Calculations on KBiF4 in P4/mmm with M11-L yield an effective mass of electrons of 0.60 m_0.